Q: What does r²SCAN+U, by a search for non-collinear orders give for 3R-AgFeO2?
A: The M_tot (noncollinear) is 0.00 μB per formula unit.

Q: What does r²SCAN+U, by a search for non-collinear orders give for CaVO2 (space group No. 166)?
A: The M_tot (noncollinear) is 0.00 μB per formula unit.

Q: What does r²SCAN+U, by a search for non-collinear orders give for Fe3O4 (space group No. 63)?
A: The M_tot (noncollinear) is 0.00 μB per formula unit.